Calculations on Pt8SrP2 (space group #12) with DFT (r2SCAN) yield an unscreened free-carrier plasma energy ħω_p of 3.86 eV, a smallest eigenvalue of the unscreened plasma frequency tensor of 3.00 eV, a localized surface plasmon resonance quality factor −ε1/ε2 at 633 nm of 0.22, a total solar absorptance of an opaque surface of 39 %, a visible light transmittance of a 10 nm film of 25 % and a hyperbolic bandwidth of 0.00 eV.
With r2SCAN+rVV10, we obtain for UAc2LiSe6 (space group #146) an electron DOS mass mde of 8.5 m_e, a conduction band effective density of states Nc at room temperature of 6.2e+20 per cm³, an energy distance to the next-lowest conduction band with the same spin orientation of 0.03 eV, a density of states effective mass of holes of 25 m_e, an effective density of states in the valence band at room temperature of 3e+21 per cm³ and a ΔE to next VB (same spin) of 0.24 eV.